Simulation summary

- SiC (P-6m2): SevenNet-0 (machine-learned potential) relative energy E_rel (reference: P63mc structure) 1166 meV per atom